Simulation summary

When Li6MgO4 [#186] is calculated with PBE, the unit-cell parameter a is 6.770 Å, the c-axis length is 5.165 Å, the density is 2.105 g cm⁻³ and the mean nearest-neighbour (NN) spacing is 1.911 Å.
We ran PBE on HfZrO4 [#166] and found that its unit-cell parameter a is 3.603 Å, its c-axis length is 17.65 Å, its density is 8.378 g cm⁻³ and its mean nearest-neighbour (NN) spacing is 2.199 Å.
We ran PBE on Zr2NbN3 [#71] ((001) in-plane biaxial strain of +1.2%) and found that its unit-cell parameter a is 3.242 Å, its unit cell dimension b is 4.585 Å, its c-axis length is 9.549 Å, its density is 7.426 g cm⁻³, its mean nearest-neighbour (NN) spacing is 2.265 Å and its shortest bond length from Nb to its first coordination sphere is 2.276 Å.
We ran PBE+D3(BJ) on TiSnS3Se [P3m1] and found that its unit-cell parameter a is 3.554 Å, its c-axis length is 11.53 Å, its density is 4.498 g cm⁻³, its mean nearest-neighbour (NN) spacing is 2.516 Å, its shortest bond length from Se to its first coordination sphere is 2.591 Å and its maximum first-shell Se–neighbour separation r_max is 2.591 Å.
We ran PBE on Mg2CdZn2O5 [#160] (uniaxial [11-20] strain of +2%) and found that its unit-cell parameter a is 3.315 Å, its c-axis length is 41.10 Å, its density is 4.668 g cm⁻³, its mean nearest-neighbour (NN) spacing is 2.009 Å, its shortest bond length from Cd to its first coordination sphere is 2.176 Å and its maximum first-shell Cd–neighbour separation r_max is 2.237 Å.
We ran PBEsol on RuNiAl2 [#123] ((110) in-plane biaxial strain of +1%) and found that its unit-cell parameter a is 2.977 Å, its c-axis length is 5.730 Å, its density is 6.991 g cm⁻³, its mean nearest-neighbour (NN) spacing is 2.532 Å, its shortest bond length from Al to its first coordination sphere is 2.531 Å and its maximum first-shell Al–neighbour separation r_max is 2.977 Å.
We ran PBE on In3ScO6 [#146] and found that its unit-cell parameter a is 5.508 Å, its c-axis length is 14.67 Å, its density is 6.273 g cm⁻³, its mean nearest-neighbour (NN) spacing is 2.121 Å, its shortest bond length from O to its first coordination sphere is 2.084 Å and its maximum first-shell O–neighbour separation r_max is 2.298 Å.
We ran PBE+D3(BJ) on Al2Bi2Te3 [#166] and found that its unit-cell parameter a is 4.075 Å, its c-axis length is 41.44 Å, its density is 7.144 g cm⁻³ and its mean nearest-neighbour (NN) spacing is 2.850 Å.